Simulation summary

According to the bands' velocities (r2SCAN, with PBEsol's spin-orbit correction), Sc2HfSe4 [Cmmm] has a plasma frequency ω_p (r²SCAN, with any spin-orbit correction) of 3.94 eV.
According to the bands' velocities (r2SCAN, with PBEsol's spin-orbit correction), tetragonal HfTa4Re5 intermetallic [P4/mmm] has a plasma frequency ω_p (r²SCAN, with any spin-orbit correction) of 4.39 eV.
At the the bands' velocities (r2SCAN, with PBEsol's spin-orbit correction) level, tetragonal Zr3Te2 (zirconium telluride) [I4/mmm] shows a plasma frequency ω_p (r²SCAN, with any spin-orbit correction) of 2.91 eV.
At the the bands' velocities (r2SCAN, with PBEsol's spin-orbit correction) level, hexagonal Hf5Si3 (hafnium silicide) [P6_3/mcm] shows a plasma frequency ω_p (r²SCAN, with any spin-orbit correction) of 2.87 eV.
At the the bands' velocities (r2SCAN, with PBEsol's spin-orbit correction) level, Ta3GaSi [Pmc21] (spin-orbit: if heavy) shows a plasma frequency ω_p (r²SCAN, with any spin-orbit correction) of 2.45 eV.
According to the bands' velocities (r2SCAN, with PBEsol's spin-orbit correction), tetragonal Ta4NiGa intermetallic [P4/mcc] has a plasma frequency ω_p (r²SCAN, with any spin-orbit correction) of 2.25 eV.
According to the bands' velocities (r2SCAN, with PBEsol's spin-orbit correction), rhombohedral KSn4Se8 (potassium tin selenide) [R-3m] has a plasma frequency ω_p (r²SCAN, with any spin-orbit correction) of 2.11 eV.
According to the bands' velocities (r2SCAN, with PBEsol's spin-orbit correction), TlTi2C MAX phase has a plasma frequency ω_p (r²SCAN, with any spin-orbit correction) of 3.46 eV.
At the the bands' velocities (r2SCAN, with PBEsol's spin-orbit correction) level, cubic ScHfRuRh intermetallic [F-43m] (spin-orbit: if heavy) shows a plasma frequency ω_p (r²SCAN, with any spin-orbit correction) of 3.61 eV.
At the the bands' velocities (r2SCAN, with PBEsol's spin-orbit correction) level, half-Heusler PdMgSb shows a plasma frequency ω_p (r²SCAN, with any spin-orbit correction) of 6.05 eV.
At the the bands' velocities (r2SCAN, with PBEsol's spin-orbit correction) level, trigonal tin sesquiselenide (Sn2Se3) [P-3m1] shows a plasma frequency ω_p (r²SCAN, with any spin-orbit correction) of 2.54 eV.
According to the bands' velocities (r2SCAN, with PBEsol's spin-orbit correction), Sc3HfN4 [Pm-3m] has a plasma frequency ω_p (r²SCAN, with any spin-orbit correction) of 5.06 eV.
According to the bands' velocities (r2SCAN, with PBEsol's spin-orbit correction), rhombohedral Hf3N (hafnium nitride) [R-3c] has a plasma frequency ω_p (r²SCAN, with any spin-orbit correction) of 2.87 eV.
At the the bands' velocities (r2SCAN, with PBEsol's spin-orbit correction) level, orthorhombic Pd8CuSb2 (palladium copper antimonide) [Immm] shows a plasma frequency ω_p (r²SCAN, with any spin-orbit correction) of 4.43 eV.
At the the bands' velocities (r2SCAN, with PBEsol's spin-orbit correction) level, orthorhombic CaAuGa intermetallic [Pnma] shows a plasma frequency ω_p (r²SCAN, with any spin-orbit correction) of 3.64 eV.
According to the bands' velocities (r2SCAN, with PBEsol's spin-orbit correction), rhombohedral AgSb3 (silver antimonide) [R-3m] has a plasma frequency ω_p (r²SCAN, with any spin-orbit correction) of 7.36 eV.
According to the bands' velocities (r2SCAN, with PBEsol's spin-orbit correction), monoclinic Th2C2As [C2/c] has a plasma frequency ω_p (r²SCAN, with any spin-orbit correction) of 2.90 eV.
According to the bands' velocities (r2SCAN, with PBEsol's spin-orbit correction), cubic ScHf6N8 (scandium hafnium nitride) [Fm-3m] has a plasma frequency ω_p (r²SCAN, with any spin-orbit correction) of 5.48 eV.
At the the bands' velocities (r2SCAN, with PBEsol's spin-orbit correction) level, orthorhombic Ba2Ag2Sn intermetallic [Immm] (spin-orbit: if heavy) shows a plasma frequency ω_p (r²SCAN, with any spin-orbit correction) of 2.08 eV.
At the the bands' velocities (r2SCAN, with PBEsol's spin-orbit correction) level, CrB-type tantalum monoboride shows a plasma frequency ω_p (r²SCAN, with any spin-orbit correction) of 4.57 eV.
At the the bands' velocities (r2SCAN, with PBEsol's spin-orbit correction) level, CaBi2 [Cmcm] shows a plasma frequency ω_p (r²SCAN, with any spin-orbit correction) of 3.34 eV.
At the the bands' velocities (r2SCAN, with PBEsol's spin-orbit correction) level, rhombohedral Pt2Te3 (platinum telluride) [R-3m] shows a plasma frequency ω_p (r²SCAN, with any spin-orbit correction) of 2.91 eV.
At the the bands' velocities (r2SCAN, with PBEsol's spin-orbit correction) level, 1T-platinum ditelluride shows a plasma frequency ω_p (r²SCAN, with any spin-orbit correction) of 3.39 eV.
At the the bands' velocities (r2SCAN, with PBEsol's spin-orbit correction) level, hexagonal Hf2InN (hafnium indium nitride) [P6_3/mmc] shows a plasma frequency ω_p (r²SCAN, with any spin-orbit correction) of 3.84 eV.
According to the bands' velocities (r2SCAN, with PBEsol's spin-orbit correction), cubic tantalum carbide has a plasma frequency ω_p (r²SCAN, with any spin-orbit correction) of 8.40 eV.
At the the bands' velocities (r2SCAN, with PBEsol's spin-orbit correction) level, Y3Te2S2 [C2/m] shows a plasma frequency ω_p (r²SCAN, with any spin-orbit correction) of 2.86 eV.
At the the bands' velocities (r2SCAN, with PBEsol's spin-orbit correction) level, tetragonal Ta8Ir intermetallic [I4/mmm] shows a plasma frequency ω_p (r²SCAN, with any spin-orbit correction) of 5.03 eV.
According to the bands' velocities (r2SCAN, with PBEsol's spin-orbit correction), hexagonal Re2N (rhenium nitride) [P6_3/mmc] has a plasma frequency ω_p (r²SCAN, with any spin-orbit correction) of 5.23 eV.
At the the bands' velocities (r2SCAN, with PBEsol's spin-orbit correction) level, hexagonal Th2NiSi3 (thorium nickel silicide) [P-6m2] shows a plasma frequency ω_p (r²SCAN, with any spin-orbit correction) of 2.98 eV.
According to the bands' velocities (r2SCAN, with PBEsol's spin-orbit correction), monoclinic Sc2TaC2 (scandium tantalum carbide) [C2/c] has a plasma frequency ω_p (r²SCAN, with any spin-orbit correction) of 2.72 eV.
At the the bands' velocities (r2SCAN, with PBEsol's spin-orbit correction) level, hexagonal LaPt5 intermetallic [P6/mmm] shows a plasma frequency ω_p (r²SCAN, with any spin-orbit correction) of 4.12 eV.
According to the bands' velocities (r2SCAN, with PBEsol's spin-orbit correction), tetragonal ordered Hf0.5Zr0.5N [P4/mmm] has a plasma frequency ω_p (r²SCAN, with any spin-orbit correction) of 8.94 eV.